compound	case	functional	remark	surface energy (mean of both faces) [J/m2]	energy relative to the bulk monoclinic (P21/c) phase [meV per cation]	energy of the crystal that it was cut from relative to the bulk monoclinic (P21/c) phase [meV per cation]	magnitude of the difference between its faces' vacuum levels [eV]
substrate-free ZrO₂ film 3 cation layers thick, cut parallel to the (101) plane of the tetragonal P42/nmc crystal	Miller indices referred to a 3.6 × 3.6 × 5.2 Å cell, clean surface	HSE06 on r2SCAN+rVV10 geometries	not checked against measurements	1.15	638.2	95.3	0.00